{"formula": "freestanding HfO2 membrane with (011) faces and 8 cation layers, derived from the polar oIII polymorph (Pca2_1)", "case": "polar axis c, at +1.5% biaxial strain, bare", "xc": "r²SCAN+rVV10", "remark": "not checked against measurements; it may have no barrier to the lower form; only metastable; the k-mesh can miss a band edge", "electron affinity (EA) based on the bulk conduction band edge, on the face with positive polarisation charge [eV]": 0.48, "electron affinity E_vac − E_C (bulk E_C, surface with negative bound polarization charge) [eV]": 2.20}
{"formula": "t-ZrO2 (112) slab in vacuum (P42/nmc, 8 cation layers)", "case": "indexed on a 3.6 × 3.6 × 5.2 Å cell, with 3 × (O replaced by NH) on each face per 37 Å² cell", "xc": "r²SCAN+rVV10", "remark": "not checked against measurements; sensitive to the arrangement of H; the k-mesh can miss a band edge", "electron affinity measured from the bulk E_C to the mean of the two surface vacuum levels [eV]": 0.99}
{"formula": "unsupported ultrathin film of rutile-phase TiO2 (P42/mnm) consisting of 4 cation planes parallel to (110)", "case": "at +2% biaxial strain, bare", "xc": "one-shot HSE06 on r²SCAN+rVV10 orbitals and geometries", "remark": "not checked against measurements; one-shot gaps come out too wide in this compound; the k-mesh can miss a band edge", "mean of the top- and bottom-surface EAs [eV]": 4.08, "computed E_g (counting any surface states) [eV]": 4.21}
{"formula": "unsupported (100) nanosheet comprising 6 cationic layers of m-Hf0.5Zr0.5O2 (P21/c)", "case": "Hf and Zr in alternate planes, at +3% biaxial strain, bare", "xc": "one-shot HSE06 on r²SCAN+rVV10 orbitals and geometries", "remark": "not checked against measurements; the k-mesh can miss a band edge", "electron affinity measured from the bulk E_C to the mean of the two surface vacuum levels [eV]": 3.29}